ScBS2O (Cc) by MACE-MPA-0 (machine-learned potential) (remark: doubtful: the cell and its end members may not have kept one structure) => ΔH_mix relative to ScBO3 (R-3c) and ScBS3 (R-3c) 20.40 meV atom⁻¹